Formula, Space group, Method, Remark, Result
Cr3Rh4Ga, "I4/mmm, no. 139", r²SCAN, -, DOS(E_F) 0.99 per eV per atom
CoPt3, "Pmm2, no. 25", r²SCAN, -, ρλ along the worst axis 9.19 ×10⁻¹⁶ Ω m²; transport spin polarization 22 %
MgAgZnAl, "F-43m, no. 216", r²SCAN, elastically unstable, stiffness coefficient c11 76.0 GPa; stiffness coefficient c12 82.7 GPa; stiffness coefficient c44 34.9 GPa
Sr3Ge2As4, C2/c, r2SCAN+rVV10, -, hole effective mass at 7 degrees from the crystallographic c direction 0.19 m0; hole effective mass at 7° from the normal to the bc plane 1.1 m0; hole effective mass along the b axis 1.4 m0